[r2SCANh] BaSrI2Br2 (Pmn2_1) (remark: doubtful: it includes the strain energy of another functional's geometry): energy of mixing ΔE_mix (reference states: BaIBr and SrIBr, both in space group Pnma) = 5.670 meV atom⁻¹